Calculated properties

interstitial O near the interface of SiO2 on the polar faces of Al0.25Ga0.75N, 5.1 Å into the Al0.25Ga0.75N from interface 2, the N face, (000-1), of Al0.25Ga0.75N against SiO2, bonded to 2 Al + 2 Ga at charge +2, bonded to 3 Al at charge -2
functional: HISS
remark: one site in one model; a metastable level in HSE06; not converged with the cell's size; the same calculation in HSE06 missed its lab check
ε(-1/-2) − E_VBM, Al0.25Ga0.75N: 2.57 eV

a Si dangling bond (backed by three N) with As in place of the Si near the interface of Si3N4 on the polar faces of Al0.25Ga0.75N, 1.0 Å into the amorphous Si3N4 from interface 2, the N face, (000-1), of Al0.25Ga0.75N against Si3N4
functional: HISS
remark: one site in one model; the same calculation in HSE06 missed its lab check
ε(0/-1) − E_VBM, Al0.25Ga0.75N: 3.87 eV

aluminum vacancy (V_Al) in the vicinity of the Al2O3/Al0.25Ga0.75N(0001) interface, 6.0 Å into the Al0.25Ga0.75N from interface 1, the Ga face, (0001), of Al0.25Ga0.75N against Al2O3, at a site bonded to 4 N
functional: HISS
remark: one site in one model; the defect moves or rebonds away from this site; the same calculation in HSE06 missed its lab check
ε(+4/+3) − E_VBM, Al0.25Ga0.75N: 0.61 eV
ε(+3/0) − E_VBM, Al0.25Ga0.75N: 1.37 eV